Calculated properties

Li4Cs2AsSb (space group Pmm2, orthorhombic) by HSEsol+SOC → incompressibility 19 GPa
Ni2W (space group Immm, orthorhombic) by DFT (r2SCAN) → incompressibility 274 GPa
LiCsSeO4 (space group F-43m, cubic) by DFT (PBEsol) → incompressibility 36 GPa
In2Pd3AgAu2 (space group C222, orthorhombic) by SevenNet-l3i5 (machine-learned potential) → incompressibility 121 GPa